Simulation summary

We ran r²SCAN on VZn (Cmme) and found that its permittivity at 633 nm (ε1) is 5.9 and its permittivity at 633 nm (ε2) is 23.
When CrCo2ZnC (P4/mmm) is calculated with r²SCAN, the electrons per atom (filled shells, C 2p) is 3.5 and the band centre from the Fermi level (filled shells, C 2p) is -5.52 eV.
When ordered LiSn0.5Ge0.5Cl3 (R3) is calculated with r²SCAN+rVV10 shifted to the HSE06 gap, the onset of direct absorption at 1 per μm is 4.81 eV, the calculated onset above band gap is 0.04 eV, the onset of direct absorption at 10 per μm is 4.88 eV, the direct absorption at 589 nm is 0.00 per μm and the efficiency of an ideal solar cell 0.5 μm thick by direct absorption is 0.0 %.
When NaCaVO4 (Cmcm) is calculated with r²SCAN shifted to the HSE06 gap, the refractive index at 589 nm (along a) is 1.85, the refractive index at 589 nm (along b) is 1.90 and the refractive index at 589 nm (along c) is 1.89.
We ran r²SCAN on CaMgAg (P-62m) and found that its interband ε2 (3 eV) is 3.3 and its interband ε2 (5 eV) is 2.3.
When Pd2PtSb (F-43m) is calculated with r²SCAN, the mean Bader basin volume (Pd) is 15.4 Å³, the mean Bader basin volume (Pt) is 18.2 Å³ and the mean Bader basin volume (Sb) is 16.7 Å³.
When Cs2MgGeO4 (Pc) is calculated with r²SCAN, the electron effective mass is 0.38 electron masses.
When Sr2Cu2CoO2Se2 (I4/mmm) is calculated with r²SCAN, the field gradient Vzz (Sr) is 1.18 ×10²¹ V/m², the field gradient's asymmetry (Sr) is 0.00, the quadrupole coupling size (Sr) is 8.71 MHz, the highest NQR line (Sr) is 1.45 MHz, the field gradient Vzz (Cu) is -0.163 ×10²¹ V/m² and the field gradient's asymmetry (Cu) is 0.07.
When Ag2AuZn (I4/mmm) is calculated with r²SCAN, the calculated band gap with spin-orbit coupling is 0.00 eV.
When Y4Ni2In5 (P2/m) is calculated with r²SCAN, the states at the Fermi level is 0.60 per eV per atom.
We ran r²SCAN+U on Ag2CuNiO4 (P2/m) and found that its magnetic moment is 0.12 μB per atom.
We ran r²SCAN on potassium orthogermanate (K4GeO4) (P-1) and found that its bulk over shear modulus is 2.90, its longitudinal sound speed is 4.48 km/s, its transverse sound speed is 2.18 km/s, its mean sound speed is 2.45 km/s, its Debye temperature is 276 K and its minimum lattice thermal conductivity is 0.71 W/(m K).
We ran r²SCAN on BaRu2In9 (P6/mmm) and found that its electrons per atom (filled shells, Ba 5p) is 6.0, its band centre from the Fermi level (filled shells, Ba 5p) is -14.42 eV, its electrons per atom (filled shells, Ru 4d) is 7.6, its band centre from the Fermi level (filled shells, Ru 4d) is -1.90 eV, its electrons per atom (filled shells, In 5s) is 1.1 and its band centre from the Fermi level (filled shells, In 5s) is -5.36 eV.
We ran r²SCAN on ordered Hf0.125Zr0.875 (Immm) and found that its elastic constant (C44) is 43.3 GPa, its elastic constant (C55) is 36.7 GPa and its elastic constant (C66) is 44.7 GPa.
We ran r²SCAN on LaRh4As3 (P4/mmm) and found that its colour CIELAB (L*) is 77, its colour CIELAB (a*) is 3, its colour CIELAB (b*) is 3 and its colour CIELAB (C*) is 4.
When C10H16N2O7 (P1) is calculated with r²SCAN+rVV10, the mean Bader charge (C) is 0.61 e, the mean Bader charge (H) is 0.33 e, the mean Bader charge (O) is -1.24 e and the mean Bader charge (N) is -1.35 e.